Calculated properties

With DFT-PBEsol, we obtain for KNaTe (space group P4/nmm) (remark: doubtful) a linear thermal expansion coefficient parallel to the c axis at 300 K of 16.00 ppm/K.